First-principles data

According to LDA, a nanosheet of ordered In0.5Ga0.5Se (space group No. 8) (3 layers) has a calculated lowest direct band-gap energy E_dir of 1.430 eV.